DFT results

Task: estimate the HSEsol result for V_{Zn} in zinc-blende ZnSe (minimum-energy configuration at every charge state) (remark: not checked against measurements).
Answer: diagonal component of the isotropic elastic dipole tensor, P11 = P22 = P33 (charge state -2, EF at VBM, positive for lattice expansion) -5.8 eV

Q: What does DD-r2SCAN give for Bi_{Ga} in cubic GaAs (minimum-energy configuration at every charge state)?
A: The diagonal component of the isotropic elastic dipole tensor, P11 = P22 = P33 (charge state +1, EF at VBM, positive for lattice expansion) is 10.3 eV.

Task: estimate the DFT-PBEsol result for Ti_{i} in cubic BAs [F-43m] (in the most stable geometry along its diffusion pathway) (remark: not checked against measurements).
Answer: diagonal component of the isotropic elastic dipole tensor, P11 = P22 = P33 (charge state +1, EF at VBM, positive for lattice expansion) 14.3 eV

Task: estimate the DD-r2SCAN result for Bi_{Ge} in alpha-Ge (minimum-energy configuration at every charge state).
Answer: diagonal component of the isotropic elastic dipole tensor, P11 = P22 = P33 (charge state +1, EF at VBM, positive for lattice expansion) 8.1 eV